First-principles data

Crystal, System, Theory, Remark, Result
low-density a-InGaZnO4 (ρ = 4.75 g/cm³), hydroxyl's H at an O vacancy holding two H (charge +2), LAK on r²SCAN geometries, "such values missed their lab check, which had only other elements; a learned potential made the glass; some sites include a lasting rearrangement of the glass", "unsigned quadrupolar coupling C_Q of the ²H nucleus, average of 8 sites 0.276 MHz; lowest absolute value of C_Q(²H) across 8 sites 0.184 MHz; maximum magnitude of the ²H quadrupolar coupling constant C_Q over 8 sites 0.307 MHz; site-to-site variation in the absolute ²H quadrupole coupling constant C_Q (1σ, 8 sites) 0.041 MHz"
hydrogen interstitial (H_i) in amorphous In-Zn oxide with In:Zn = 1:5, "150-atom supercell, sample 6, EF at the CBM, referenced to ½H2", HSE06 (relaxed in HSE06), a learned potential made the glass; not checked against measurements; includes a lasting rearrangement of the glass, "defect formation energy at the lowest-energy site (q = -1, OH beside two trapped electrons) 0.48 eV"
gas-phase reaction Nb(CF3)Cl4 → NbCl4 + CF3, -, ωB97M(2)//PBE0-D3(BJ), not checked against measurements, bond dissociation energy at 298 K (as an enthalpy) 146.8 kJ mol⁻¹
Si(100) (2×1) reconstructed surface with every dimer atom capped by one H, "reaction Si-H* + MoOF4 → Si-F* + MoHOF3, 1.18 nm² supercell", optB88-vdW//r²SCAN+rVV10, r2SCAN+rVV10 missed its lab check on barriers, transition-state energy relative to the separated reactants 0.27 eV
one Pd adatom on Stone-Wales-defective free-standing graphene, -, RPBE on r²SCAN+rVV10 geometries, "the same calculation in r2SCAN+rVV10 missed its lab check; the highest hop lies on one face, not in the crossing", "ΔETS for atom permeation, referenced to the gas-phase atom 3.86 eV; relative energy of the pass-through transition state (zero: adatom on pristine sheet) 4.52 eV"
Si–N bond scission by aqueous HF/HCl in the SiN_x model cluster Si(NH2)3-NH2, associative route in 1 M pre-associated etchant with 3 extra explicit solvent waters, DLPNO-CCSD(T)/CBS//B3LYP-D4 plus ωB97M-V/SMD solvation, this method missed its lab check; ωB97M-V's Si-N barriers are far below those from measured etch rates, Gibbs free energy barrier at 25 °C (largest rise from the reactants or any preceding minimum) 43.2 kJ mol⁻¹; log10 of the Eyring rate constant per bond (s⁻¹) at 25 °C and 1 M preassociated etchant 5.2
an In vacancy with added H near the interface of amorphous Al2O3 on amorphous In3GaZn2O8, 2.3 Å into the amorphous In3GaZn2O8 from interface 1, r²SCAN, one site in one model; not checked against measurements, "EB, positive when bound, relative to interstitial H 5.3 Å deep in amorphous In3GaZn2O8, EF at the centre of the amorphous In3GaZn2O8 gap 0.45 eV"
5-ML MoS2 with AbA/BaB/AcA/BaB/AbA interlayer registry, "stacking listed bottom to top, anions in uppercase", LDA, not checked against measurements, in-plane lattice constant held at the single-layer value 3.120 Å; electrostatic potential jump from the vacuum below to the vacuum above 0.0 mV; out-of-plane 2D polarisation (positive upwards) 0.000 pC/m
bare (110) face of tungsten, "reaction HfCp(NMe2)3 → C11H22HfN3* + H* (by C-H scission; HfCp(NMe2)3 = (cyclopentadienyl)tris(dimethylamido)hafnium) at a full inhibitor layer of C6H6 (bound by C6H6 → C6H5* + ½ H2; 2.7 per nm²), 1.48 nm² slab cell, gas phase at 10 Pa", transition-state theory on rev-vdW-DF2//r²SCAN+rVV10, not checked against measurements; with estimated vibrations, "Arrhenius activation energy Ea with the adsorbed state as initial state, T = 250 °C 1.33 eV; log k (base 10, k in s⁻¹) for the surface reaction from the adsorbed state at 250 °C -4.6; decadic logarithm of the reaction probability per incident molecule at 250 °C -17.2"
a shorted capacitor of polar (Pca21) Hf0.5Zr0.5O2 (111) between Ru(0001) electrodes, "6 cation planes thick, ordered alloy, hcp Ru strained to fit the film, abrupt single-domain model, polarization counted from cubic fluorite, with Si in place of all the outermost cations at its top interface, at the bottom electrode", r²SCAN+rVV10, this method missed its lab check; includes any change in the interface's bonding, "ΔΦB for electrons (P away from electrode − P toward electrode) -0.13 eV; switching-induced shift of the electron injection barrier, extrapolated to a thick film (P away from minus toward the electrode) -0.11 eV; effective screening length of the electrodes -0.015 Å"
bare Mo(110), "reaction Ru(EtCp)2 → C14H17Ru* + H* (by C-H scission; Ru(EtCp)2 = bis(ethylcyclopentadienyl)ruthenium) at a full inhibitor layer of (dimethylamino)trimethylsilane (bound by SiMe3(NMe2) → SiC5H14N* + ½ H2; 2.0 per nm²), less one molecule per cell,, 1.54 nm² cell, gas at 10 Pa", transition-state theory on optB88-vdW//r²SCAN+rVV10, not checked against measurements; an unconfirmed saddle; assumes that the H is carried off; with estimated vibrations, "log10 of the net turnover frequency in s⁻¹ at 150 °C, neglecting competing reactions 4.2; log10 of the net turnover frequency in s⁻¹ at 250 °C, neglecting competing reactions 4.1; log10 of the net turnover frequency in s⁻¹ at 350 °C, neglecting competing reactions 4.1"
a-InGaZnO (In:Ga:Zn = 5:1:6), "36 Zn atoms, defect-free quenched configuration #4", r²SCAN, not checked against measurements; a learned potential made the glass, "average initial-state chemical shift in Zn 1s binding energy for the 28 sites that are 4-fold coordinated by oxygen, referenced to the mean over all zinc sites 0.00 eV; average initial-state chemical shift in Zn 1s binding energy for the 8 sites that are 5-fold coordinated by oxygen, referenced to the mean over all zinc sites -0.01 eV"
the reaction CH3C(CH)N* → CH2C(CH)N* + H* on Si-terminated hexagonal MoSi2(10-11), -, rev-vdW-DF2, -, "transition-state C–H bond length for the bond being broken 1.73 Å; magnitude of the imaginary vibrational wavenumber at the saddle point, slab kept rigid 762 1/cm; q_ads(TS), net Bader charge -2.38 e; ZPE correction to the forward barrier -0.15 eV"
amorphous Ga2O3, "Ga atom (bonded to 4 O; 3.21 Å from the defect) at an O vacancy holding one H (charge +1; as H on metal; the missing O was bonded to 3 Ga; nearest metals Ga at 1.8 Å, Ga at 2.0 Å, Ga at 2.3 Å, Ga at 3.1 Å and Ga at 3.2 Å)", HSE06 on r²SCAN geometries, such values missed their lab check; a learned potential made the glass, ⁷¹Ga quadrupolar coupling constant C_Q 18.6 MHz
H2O2 + SiH(OH)(PH2)(SiH3) → H2O + Si(OH)2(PH2)(SiH3) (in water), "un-ionized molecules at 1 M in pure water, without explicit solvation", PBE0-D3(BJ)/SMD//B3LYP-D4, checked against only a few measurements, free energy of reaction ΔGr (T = 25 °C) -429.6 kJ mol⁻¹
Mg-substituted wurtzite ZnO (41.7% cation-site substitution), "0 GPa, one Zn28Mg20O48 quasirandom supercell, spatially uniform +P to −P switching through P6_3/mmc", r²SCAN, not checked against measurements, "activation barrier for ferroelectric switching 47.7 meV per formula unit; relative energy of the reversed state (initial state = 0, dopants not redistributed) 0.1 meV per formula unit"
gas-phase electron-impact dissociative ionization e + AsF2Br → AsF2⁺ + Br + 2e, -, r²SCAN-D4//ωB97X-D3(BJ), not checked against measurements, thermodynamic energy threshold E_thr at 0 K 12.11 eV
dissociation of Ni(CH3N(CH3)CH2CHN(CH3)CH3)* into Ni* and CH3N(CH3)CH2CHN(CH3)CH3* on Si-terminated NiSi2(111), -, rev-vdW-DF2, this method puts whole depositions too far uphill, "surface reaction energy ΔE, each adsorbate in its own cell 0.25 eV"
rutile-type TiO2 with 2 substitutional B on the Ti sublattice and 1 vacancy on the O sublattice per 8-formula-unit cell, "energetically most favorable arrangement found, stress-free (P1), referred to the ideal rutile cell with a ≤ b", LDA, not checked against measurements; the rutile cell is probably only metastable; undoped rutile TiO2 comes out much too soft; includes local shifts around the defects, average a-axis polar displacement of titanium atoms 0.016 Å; average polar displacement of Ti along b 0.033 Å; average polar displacement of Ti along c 0.074 Å
aqueous half-reaction [Ce(OH)(H2O)7]³⁺ + H⁺ + e⁻ ⇌ [Ce(H2O)8]³⁺, -, ωB97M-V/SMD//B3LYP-D4 with no outer waters, this method missed its lab check; the method's mean absolute error on like measurements is 0.49 V, standard redox potential (vs. SHE) 2.22 V
gas-phase fragmentation reaction [TaO2(OH)]⁺ → [OH]⁺ + TaO2, -, ωB97M-V//ωB97X-D3(BJ), not checked against measurements, reaction energy for dissociation at 0 K 8.06 eV
amorphous phase of Si3N4, "reaction Si-N + NH3 → Si-NH2 + H-N of one molecule with one Si-N bond, one bond chosen as representative, 1.84 Å long, coordination 4 N at the attacked Si and 3 Si at the leaving N, angles to the bond at that N 102° and 118°", PBE0-D3(BJ) on r²SCAN+rVV10 geometries, "barely checked against measurements; a learned potential made the glass; other bonds change too; probably about 0.2 eV too low, to judge by coupled cluster on molecules; the highest of 2 saddles; the molecule is no longer intact at the start; a higher saddle may lie on the way", E_act with respect to the molecule's most favorable state next to the bond 0.52 eV
the reaction AlH2(N(CH3)3)* → AlH2* + N(CH3)3* on Al/Ir-terminated IrAl(110), -, harmonic transition-state theory on rev-vdW-DF2, "this method missed its lab check on barriers; a bond is so stretched that an adsorbate may be little more than its pieces; only an estimate, as no saddle converged", "log10 of the rate constant of the forward reaction in s⁻¹ at 200 °C 5.2; log10 of the rate constant of the forward reaction in s⁻¹ at 300 °C 6.7; log10 of the rate constant of the forward reaction in s⁻¹ at 400 °C 7.8; log10 of the site-normalized backward rate constant in s⁻¹ at unit coverages, 300 °C 7.8"
"electron-induced cleavage of a free SnH3(CF3) molecule into neutral SnH3, the CF3⁺ fragment ion and 2 outgoing electrons", -, B2GP-PLYP-D3(BJ)//ωB97X-D3(BJ), not checked against measurements, thermodynamic energy threshold E_thr at 0 K 11.88 eV